DFT results

Within r2SCAN meta-GGA, Bi1 Pd6 Zr1 in #123 is found to have a density of 11.68 g/cm³, a mean distance to the nearest neighbour of 2.817 Å, a lattice constant a of 4.048 Å, a lattice constant c of 8.147 Å and a mean distance from the Zr site to its 12 nearest neighbours of 2.822 Å. Within GGA-PBEsol, Fe8 Mo1 in #139 is found to have a density of 9.348 g/cm³, a mean distance to the nearest neighbour of 2.363 Å, a lattice constant a of 7.432 Å, a lattice constant c of 3.490 Å and a mean distance from the Fe site to its 12 nearest neighbours of 2.468 Å. Within r2SCAN meta-GGA, Co3 Ir1 Li4 Te8 in #166 is found to have a density of 5.611 g/cm³, a mean distance to the nearest neighbour of 2.612 Å, a lattice constant a of 7.813 Å, a lattice constant c of 23.81 Å and a mean distance from the Li site to its 2 nearest neighbours of 2.656 Å. W2V2Se3Te5 in P3m1 was studied in rev-vdW-DF2, where its density equals 7.965 g/cm³, its mean distance to the nearest neighbour equals 2.620 Å, its lattice constant a equals 3.465 Å, its lattice constant c equals 26.95 Å and its mean distance from the V site to its 6 nearest neighbours equals 2.603 Å. Within r2SCAN meta-GGA, Cu1 V1 in #123 is found to have a density of 7.726 g/cm³, a lattice constant a of 2.492 Å and a mean distance from the Cu site to its 12 nearest neighbours of 2.598 Å. Cd1 F4 Sr1 in #88 was studied in GGA-PBEsol, where its density equals 5.229 g/cm³, its mean distance to the nearest neighbour equals 2.278 Å, its lattice constant a equals 5.593 Å, its lattice constant c equals 11.21 Å and its mean distance from the Cd site to its 4 nearest neighbours equals 2.242 Å. RuAuCd2In2 in P4/mmm was studied in r2SCAN meta-GGA, where its density equals 9.338 g/cm³, its mean distance to the nearest neighbour equals 2.747 Å and its mean distance from the Ru site to its 8 nearest neighbours equals 2.734 Å. Within HSE06 hybrid DFT, Mg4 Mn3 S6 Se1 in #160 is found to have a density of 2.729 g/cm³, a mean distance to the nearest neighbour of 2.457 Å, a lattice constant a of 4.036 Å, a lattice constant c of 69.04 Å and a mean distance from the Mn site to its 4 nearest neighbours of 2.470 Å. Within GGA-PBEsol, TeSe in F-43m is found to have a density of 4.741 g/cm³, a mean distance to the nearest neighbour of 2.864 Å, a lattice constant a of 6.614 Å and a shortest distance from Te to another atom of 2.864 Å. Within r2SCAN meta-GGA, Rh1 Ru4 in #87 is found to have a density of 12.35 g/cm³, a mean distance to the nearest neighbour of 2.642 Å, a lattice constant a of 5.996 Å, a lattice constant c of 3.793 Å and a mean distance from the Ru site to its 12 nearest neighbours of 2.680 Å. Au2 In1 Sc3 in #123 was studied in r2SCAN meta-GGA, where its density equals 8.702 g/cm³, its mean distance to the nearest neighbour equals 2.943 Å, its lattice constant a equals 3.418 Å, its lattice constant c equals 10.51 Å and its mean distance from the Au site to its 8 nearest neighbours equals 2.933 Å. Within GGA-PBEsol, Ag1 Fe1 Pt2 in #123 is found to have a density of 15.80 g/cm³, a mean distance to the nearest neighbour of 2.644 Å, a lattice constant a of 2.755 Å, a lattice constant c of 7.672 Å and a mean distance from the Ag site to its 12 nearest neighbours of 2.829 Å. Nb2 Pb1 Ti1 in #131 was studied in r2SCAN meta-GGA, where its density equals 9.623 g/cm³, its mean distance to the nearest neighbour equals 2.742 Å, its lattice constant a equals 5.324 Å, its lattice constant c equals 5.367 Å and its mean distance from the Pb site to its 12 nearest neighbours equals 2.984 Å. Nb2 S8 Ta1 Zr1 in #187 was studied in r²SCAN+D3(BJ), where its density equals 4.884 g/cm³, its mean distance to the nearest neighbour equals 2.496 Å, its lattice constant a equals 3.383 Å, its lattice constant c equals 24.50 Å and its mean distance from the Zr site to its 6 nearest neighbours equals 2.532 Å. Cu3AuMg6 in Amm2 was studied in r2SCAN meta-GGA, where its density equals 5.209 g/cm³, its mean distance to the nearest neighbour equals 2.712 Å, its lattice constant a equals 4.492 Å, its lattice constant b equals 4.492 Å, its lattice constant c equals 16.86 Å and its mean distance from the Mg site to its 12 nearest neighbours equals 2.966 Å. Fe1 V1 in #123 was studied in GGA-PBEsol, where its density equals 7.560 g/cm³, its mean distance to the nearest neighbour equals 2.445 Å, its lattice constant a equals 2.445 Å, its lattice constant c equals 3.923 Å and its mean distance from the Fe site to its 12 nearest neighbours equals 2.558 Å. Within GGA-PBEsol, GdRu2GeSi in I4mm is found to have a density of 9.031 g/cm³, a mean distance to the nearest neighbour of 2.527 Å, a lattice constant a of 4.175 Å, a lattice constant c of 9.709 Å and a mean distance from the Gd site to its 18 nearest neighbours of 3.249 Å. Within r2SCAN meta-GGA, C4 Mo1 Si1 Ti2 in #12 is found to have a density of 5.697 g/cm³, a mean distance to the nearest neighbour of 2.078 Å, a lattice constant a of 9.924 Å, a lattice constant b of 2.988 Å, a lattice constant c of 5.339 Å and a β of the conventional cell of 99.60 °. Hg1 Mn3 Se3 Te1 in #156 (alternating spin-up and spin-down (11-20) planes) was studied in r2SCAN meta-GGA, where its density equals 5.510 g/cm³ and its mean distance to the nearest neighbour equals 2.586 Å. Within GGA-PBEsol, Al1 Cu1 Ir1 in #74 is found to have a density of 11.22 g/cm³, a mean distance to the nearest neighbour of 2.498 Å, a lattice constant a of 4.535 Å, a lattice constant b of 5.427 Å, a lattice constant c of 6.801 Å and a mean distance from the Ir site to its 6 nearest neighbours of 2.540 Å. Measurements on unstrained Nb (Im-3m) find a density of 8.55 g/cm³ (298 K). Nb (-1.6% equibiaxial strain in (110)) was studied in r2SCAN meta-GGA, where its density equals 8.640 g/cm³, its mean distance to the nearest neighbour equals 2.813 Å, its shortest distance from Nb to its first shell of neighbours equals 2.813 Å, its longest distance from Nb to its first shell of neighbours equals 2.892 Å and its strain normal to the (110) plane equals 2.492 %. Al4 Rh1 Sc1 Sn1 in #123 was studied in r2SCAN meta-GGA, where its density equals 4.979 g/cm³, its mean distance to the nearest neighbour equals 2.652 Å, its lattice constant a equals 4.278 Å, its lattice constant c equals 6.824 Å and its mean distance from the Sn site to its 12 nearest neighbours equals 3.000 Å. Sn1 Sr1 Zn4 in #216 was studied in GGA-PBEsol, where its density equals 6.492 g/cm³, its mean distance to the nearest neighbour equals 2.920 Å, its lattice constant a equals 7.823 Å and its mean distance from the Zn site to its 6 nearest neighbours equals 2.766 Å. Cu1 Mo2 Nb3 in #123 was studied in r2SCAN meta-GGA, where its density equals 9.158 g/cm³, its mean distance to the nearest neighbour equals 2.747 Å, its lattice constant a equals 3.250 Å, its lattice constant c equals 9.172 Å and its mean distance from the Nb site to its 14 nearest neighbours equals 2.943 Å. Within GGA-PBEsol, Cu12Zn3Sn in P4/mmm is found to have a density of 9.079 g/cm³, a mean distance to the nearest neighbour of 2.553 Å, a lattice constant a of 3.695 Å, a lattice constant c of 14.43 Å and a mean distance from the Cu site to its 12 nearest neighbours of 2.593 Å. Within r2SCAN meta-GGA, WPt3 in R-3m is found to have a density of 20.77 g/cm³, a mean distance to the nearest neighbour of 2.742 Å, a lattice constant a of 2.785 Å, a lattice constant c of 27.45 Å and a mean distance from the W site to its 12 nearest neighbours of 2.756 Å. Within r²SCAN+D3(BJ), BaAs2H8 in C2/m is found to have a density of 2.969 g/cm³, a mean distance to the nearest neighbour of 1.780 Å, a lattice constant a of 11.98 Å, a lattice constant b of 4.335 Å, a lattice constant c of 6.900 Å and a β of the conventional cell of 112.8 °. Within GGA-PBEsol, Eu1 Ni4 Sb2 in #166 is found to have a density of 8.879 g/cm³, a mean distance to the nearest neighbour of 2.563 Å, a lattice constant a of 4.131 Å, a lattice constant c of 23.93 Å and a mean distance from the Eu site to its 14 nearest neighbours of 3.405 Å. Ag2 In1 Sc3 in #123 was studied in GGA-PBEsol, where its density equals 6.390 g/cm³, its mean distance to the nearest neighbour equals 2.943 Å, its lattice constant a equals 3.400 Å, its lattice constant c equals 10.46 Å and its mean distance from the Ag site to its 14 nearest neighbours equals 3.141 Å. Measurements on Cd1 S1 (P63mc) find a density of 4.82 g/cm³ (300 K). Within r2SCAN meta-GGA, Cd1 S1 in #156 is found to have a density of 4.711 g/cm³, a mean distance to the nearest neighbour of 2.548 Å, a lattice constant a of 4.162 Å, a lattice constant c of 67.89 Å and a mean distance from the Cd site to its 4 nearest neighbours of 2.548 Å. Ge1 Hg3 S2 Se2 in #65 was studied in r2SCAN meta-GGA, where its density equals 8.480 g/cm³, its mean distance to the nearest neighbour equals 2.730 Å, its lattice constant a equals 7.862 Å, its lattice constant b equals 11.39 Å, its lattice constant c equals 3.921 Å and its mean distance from the Hg site to its 6 nearest neighbours equals 2.835 Å. Co6 Ge4 Pt1 in #156 was studied in GGA-PBEsol, where its density equals 9.928 g/cm³, its mean distance to the nearest neighbour equals 2.340 Å, its lattice constant a equals 3.949 Å, its lattice constant c equals 10.39 Å and its mean distance from the Co site to its first shell of neighbours equals 2.563 Å.